Computed values

At the TM level, the (010) facet of monoclinic Sc<sub>3</sub>Se<sub>2</sub>Si [C2/c, monoclinic] (thickness t = 17.2 Å) shows a work function of 3.81 eV. At the r²SCAN level, the (110) surface of TiNi2Cu [P4/mmm] (6.4 Å film) shows a work function of 4.68 eV. According to r²SCAN, the (11-20) facet of rhombohedral AuMn<sub>2</sub>N [R-3m, rhombohedral] (thickness t = 4.3 Å) (remark: doubtful) has a work function of 4.23 eV. According to TASK, a (110) film of BaInSr (t ≈ 14 Å, outermost Ba atoms replaced with La) has a work function of 2.60 eV. At the r²SCAN level, a (001) film of AgAuIn (t ≈ 9 Å, outermost Au atoms replaced with Ni) shows a work function of 4.51 eV. According to PBEsol, the (010) surface of Ti2Nb2CN3 [C2/m] (4.6 Å film) has a work function of 3.68 eV. According to PBEsol, the (100) facet of tetragonal AgGa<sub>2</sub>LaRh [P4/nmm, tetragonal] (thickness t = 6.5 Å) has a work function of 3.75 eV. According to PBEsol, the (110) facet of tetragonal NbTa<sub>4</sub>W [P4/mmm, tetragonal] (thickness t = 4.6 Å) has a work function of 4.66 eV. At the HSE03 level, the (010) facet of orthorhombic Ag<sub>3</sub>SiTe<sub>4</sub> [Pmn2<sub>1</sub>, orthorhombic] (thickness t = 7.6 Å) shows a work function of 5.51 eV. At the r²SCAN+SOC level, the (11-20) facet of rhombohedral AgPtRu<sub>2</sub> [R3m, rhombohedral] (thickness t = 4.1 Å) shows a work function of 4.54 eV. At the BEEF-vdW level, the (010) surface of TiVO4 [Pmc21] (8.7 Å film) shows a work function of 5.48 eV. At the PBEsol level, the (101) surface of Co4Pt5Cu [P4/mmm] (10.6 Å film) shows a work function of 4.85 eV. According to WC, the (100) facet of monoclinic Al<sub>6</sub>Ti [C2/m, monoclinic] (thickness t = 4.7 Å) has a work function of 3.76 eV. According to r²SCAN, a (100) film of Ca<sub>4</sub>NSb<sub>2</sub> (approximately 10 Å thick, indexed in the ordered unit cell, with Ba on the outermost Ca sites) has a work function of 3.73 eV. According to PBEsol, the (110) facet of tetragonal CoTi<sub>2</sub>Zn [P4/mmm, tetragonal] (thickness t = 4.2 Å) has a work function of 4.21 eV. According to r²SCAN+SOC, the (100) facet of tetragonal IrNb<sub>8</sub> [I4/mmm, tetragonal] (thickness t = 14.5 Å) has a work function of 3.70 eV.